crystal & symmetry & functional & remark & bulk over shear modulus & longitudinal sound speed [km/s] & transverse sound speed [km/s] & mean sound speed [km/s] & Debye temperature [K] & minimum lattice thermal conductivity [W/(m K)] \\
\hline
LiErS₂ & R3̄m, No. 166 & DFT-r2SCAN & - & 1.60 & 4.44 & 2.59 & 2.87 & 316 & 0.73 \\
FePt5Ag2 & I4/mmm & DFT-r2SCAN & metallic, and in good metals electrons carry most of the heat & 2.93 & 4.15 & 2.01 & 2.26 & 270 & 0.73 \\
ScRhSb₂ & P3̄m1, No. 164 & DFT-r2SCAN & metallic, and in good metals electrons carry most of the heat & 2.13 & 4.80 & 2.58 & 2.88 & 305 & 0.70 \\
Fe₄GeO₈ & C2/m, No. 12 & r2SCAN+U & - & 2.50 & 7.28 & 3.72 & 4.17 & 551 & 1.6 \\
Cu₂SnP₂ & P3̄m1, No. 164 & DFT-r2SCAN & metallic, and in good metals electrons carry most of the heat & 2.54 & 4.78 & 2.43 & 2.72 & 317 & 0.82 \\
YPdCu4 & F-43m & DFT-r2SCAN & metallic, and in good metals electrons carry most of the heat & 2.87 & 4.73 & 2.30 & 2.59 & 317 & 0.88 \\
Y₇Ga₂Te₂ & Imm2, No. 44 & DFT-r2SCAN & metallic, and in good metals electrons carry most of the heat & 1.77 & 4.40 & 2.50 & 2.78 & 272 & 0.57 \\
Ca₂ScSbO₆ & P2₁/m, No. 11 & DFT-r2SCAN & - & 1.73 & 7.76 & 4.43 & 4.93 & 637 & 1.7 \\